Computed values

Within r2SCAN, LiAg2Al3O6 (C2/m) is found to have an average nearest-neighbor distance at the 6-coordinate Al site of 1.917 angstrom.

monoclinic AlN6Sc2Y3 (C2/m) was studied in HSE06, where its average nearest-neighbor distance at the 6-coordinate Al site equals 2.231 angstrom.

Within r2SCAN, monoclinic AlK2LuO4 (P2/m) is found to have an average nearest-neighbor distance at the 6-coordinate Al site of 2.033 angstrom.